formula & space group & case & functional & remark & energy of formation [eV] \\
\hline
Sn2Ge3Si3 & Pm, #6 & neutral Ge-on-Si antisite defect (Ge(Si)) (next to 1 Ge and 3 Sn), 32-atom cell, from the pure elements & WC & doubtful: it includes the strain energy of another functional's geometry & -0.08 \\
Li2PdAl & F-43m, #216 & neutral Al monovacancy (V(Al)), 64-atom cell, from the pure elements & PET-MAD-S 1.6 (machine-learned potential) & - & 1.25 \\
Ge3C & R3m & neutral C-on-Ge antisite (next to 3 C), 28-atom cell, Ge-rich & DFT-LDA & doubtful: it includes the strain energy of another functional's geometry & 2.01 \\
Sr4Au4AsPBi2 & Imm2 & neutral Bi vacancy, 24-atom cell, from the pure elements & DFT (r2SCAN) & doubtful: it includes the strain energy of another functional's geometry & 0.94 \\
WGeSi & P4/nmm, #129 & neutral O in an interstitial position (O(i)), 24-atom cell, from the pure elements & DFT-LDA & doubtful: it includes the strain energy of another functional's geometry & 3.69 \\
CdSnPAs & R3m, #160 & neutral Cd monovacancy (V(Cd)), 28-atom cell, from the pure elements & MACE-MPA-0 (machine-learned potential) & - & 1.21 \\
Zn3SSe2 & P3m1, #156 & neutral Cu in an interstitial position (Cu(i)), 24-atom cell, from the pure elements & DFT (PBE) & - & 2.47 \\
Mg2Ni3Ga & R-3m, #166 & neutral Mg monovacancy (V(Mg)), 24-atom cell, from the pure elements & MACE-MPA-0 (machine-learned potential) & - & 1.74 \\
Al3InN4 & P-43m, #215 & neutral N monovacancy (V(N)), 32-atom cell, from the pure elements & DFT-LDA & doubtful: it includes the strain energy of another functional's geometry & 4.83 \\
TiPdSi2 & Pmn2_1, #31 & neutral Ti-on-Si antisite defect (Ti(Si)) (next to 4 Pd, 4 Si and 3 Ti), 32-atom cell, from the pure elements & DFT (PBEsol) & - & -0.24 \\
half-Heusler TiPtSn & - & neutral O in an interstitial position (O(i)), 24-atom cell, from the pure elements & MACE-MPA-0 (machine-learned potential) & - & -1.16 \\
AlP & Imm2 & neutral P-on-Al antisite, under -1% of biaxial strain in the (110) plane, 32-atom cell, Al-rich & PBEsol+D3(BJ) & doubtful: it includes the strain energy of another functional's geometry & 3.85 \\
In2NP & R3m, #160 & neutral H in an interstitial position (H(i)), 28-atom cell, from the pure elements & DFT (PBEsol) & - & -0.40 \\
SnCSi14 & P-42m, #111 & neutral Si monovacancy (V(Si)) (site 5 of 5), 32-atom cell, from the pure elements & DFT (PBE) & doubtful: it includes the strain energy of another functional's geometry & 1.42 \\
K2NaCl3 & P-3m1 & neutral K vacancy, 24-atom cell, from the pure elements & PET-OMat-S (machine-learned potential) & - & 4.43 \\
WTi3N4 & P-3m1 & neutral Ti vacancy (site 2 of 2), 32-atom cell, from the pure elements & DFT (PBE) & doubtful: it includes the strain energy of another functional's geometry & 2.73 \\
ZrRuO4 & Cmmm, #65 & neutral Ru monovacancy (V(Ru)), 24-atom cell, from the pure elements & PET-OMat-S (machine-learned potential) & - & 3.79 \\
ilmenite-type ZnGeO3 & R-3 & neutral F interstitial, 40-atom cell, from the pure elements & SevenNet-0 (machine-learned potential) & - & 1.22 \\
WMoS2Te2 & P-6m2, #187 & neutral Te-on-S antisite defect (Te(S)), 24-atom cell, from the pure elements & rev-vdW-DF2 & - & 1.18 \\
SiGe & Cm, #8 & neutral Ge monovacancy (V(Ge)) (next to 1 Ge and 3 Si), 36-atom cell, Si-rich & PET-OMat-S (machine-learned potential) & - & 3.31 \\
Cd2SSe & P3m1, #156 & neutral interstitial S (S(i)), 36-atom cell, from the pure elements & PET-OMat-S (machine-learned potential) & - & 1.22 \\
Ta2W2CN & P2/m, #10 & neutral N monovacancy (V(N)), 24-atom cell, from the pure elements & MACE-MPA-0 (machine-learned potential) & - & 2.03 \\
NaLiCu2O4 & P-1, #2 & neutral O monovacancy (V(O)) (4-fold site), 24-atom cell, from the pure elements & MACE-MPA-0 (machine-learned potential) & - & 2.11 \\
Bi3TeSe2 & P3m1 & neutral Se-on-Bi antisite (site 6 of 6), 36-atom cell, from the pure elements & rev-vdW-DF2 & - & 1.76 \\